Simulation summary

[r²SCAN] glassy InGaZnO₄, Zn atom (neighbours O at 1.90, 1.91 and 2.12 Å; H at 1.63 Å; nearest metal Ga at 3.00 Å; 1.63 Å from the defect) at an O vacancy holding two H (charge 0; as two H on metals; the missing O was bonded to 2 Ga and 1 Zn; nearest metals Ga at 1.7 Å, Ga at 1.9 Å, Zn at 2.0 Å, Zn at 3.8 Å and In at 3.9 Å) (remark: such values missed their lab check; a learned potential made the glass): ⁶⁷Zn NQCC (C_Q) = 31.0 MHz, quadrupolar asymmetry parameter ηQ = 0.60
[r2SCAN with semicore states] amorphous In-Ga-Zn oxide (In:Ga:Zn = 5:1:3), Zn atom (bonded to 4 O at 1.94 to 2.10 Å), defect-free, quenched sample 2 (remark: such values missed their lab check; a learned potential made the glass): ⁶⁷Zn NQCC (C_Q) = 14.2 MHz
[LAK on r2SCAN geometries] amorphous indium zinc oxide with an atomic In:Zn ratio of 1:3, Zn atom (bonded to 4 O; 2.86 Å from the defect) at an O vacancy (charge 0; the missing O was bonded to 3 In and 1 Zn; nearest metals In at 2.0 Å, In at 2.0 Å, In at 2.7 Å, Zn at 2.7 Å and Zn at 2.9 Å) (remark: such values missed their lab check; a learned potential made the glass; it may ionize in a larger cell; the sign means little, as η is near 1): ⁶⁷Zn NQCC (C_Q) = -17.7 MHz